Simulation summary

mazorite (Ba$_3$O$_8$P$_2$) by PBEsol (remark: doubtful: two programs disagree under PBEsol) => directionally averaged hole effective mass (harmonic mean) 1.964 m₀
AuBSe2 [I-42d] by r2SCAN (remark: doubtful) => directionally averaged hole effective mass (harmonic mean) 0.557 m₀
Ca$_2$MoO$_5$ [C2, No. 5] by LDA (remark: doubtful) => directionally averaged hole effective mass (harmonic mean) 2.310 m₀
Cd$_3$SeTe$_4$Zn$_2$ [Cm, No. 8], under 3 GPa by vdW-DF => directionally averaged hole effective mass (harmonic mean) 0.200 m₀
NiAs-type BaO [P63/mmc], at 4 GPa by LDA (remark: doubtful) => directionally averaged hole effective mass (harmonic mean) 1.042 m₀
BaSF [C2/m] by HSE06 (remark: doubtful) => directionally averaged hole effective mass (harmonic mean) 2.801 m₀
Ga4AlBP4Sb2 [Cm], on the lattice of Ga4AlBAs4Sb2 by r2SCAN+SOC => directionally averaged hole effective mass (harmonic mean) 0.150 m₀
Ba$_4$O$_{12}$RuSn$_2$Zr [R-3m, No. 166] by r2SCAN => directionally averaged hole effective mass (harmonic mean) 4.288 m₀, highest spin magnetic moment among all atomic sites 1.481 μB
CaO$_6$Sc$_2$Si [Cc, No. 9], lattice fixed to that of CaAl$_2$SiO$_6$ by r2SCAN (remark: doubtful) => directionally averaged hole effective mass (harmonic mean) 2.197 m₀
MgCd2SSe2 [Cm] by TASK => directionally averaged hole effective mass (harmonic mean) 0.541 m₀
Cu2CdSiSe3Te [Cm] by LMBJ => directionally averaged hole effective mass (harmonic mean) 0.508 m₀
SnO [Pmn21] by r2SCAN+D3(BJ) => directionally averaged hole effective mass (harmonic mean) 0.722 m₀